DFT results

## zinc-blende ZnS in F-43m, Ge on S's site
HSE06 results
full width at half maximum of the emission band at 300 K for hole capture at charge -1: 0.39 eV

## ordered AlSb0.5As0.5 in P-4m2, antimony-site vacancy
r²SCAN+rVV10 with HSE06 band edges results
remark: further charges may be stable
zero-phonon energy for electron capture at a centre of charge +1: 0.83 eV
reorganisation energy λ for electron capture by a centre of charge +1: 0.43 eV
average phonon energy ⟨ħω⟩ for electron trapping at a defect of charge +1: 18 meV
Huang–Rhys factor S (lower bound, electron capture, q = +1): 24.1
classical energy barrier to non-radiative electron capture by the defect in charge state +1: 0.10 eV
peak emission energy E_em for electron capture at charge +1 (if radiative): 0.41 eV

## BaMg3(CO3)4 in R32, antisite magnesium on the barium sublattice, in the growth regime where the defect forms most readily
r²SCAN with HSE06 band edges results
remark: further charges may be stable; Its formation energy is below zero at every Fermi level, so either the crystal takes up this defect in bulk, or a competing phase that would limit it isn't listed
defect formation energy ΔH_D,q (q = 0, E_F = E_V): -0.49 eV

## Li6NBr3 in Ibca, antisite nitrogen on the bromine sublattice, on the 8e position, fractional coordinates 0, 0.25, 0.14
r²SCAN with HSE06 band edges results
remark: further charges may be stable
full width at half maximum of the emission band at 300 K for hole capture at charge -2: 0.57 eV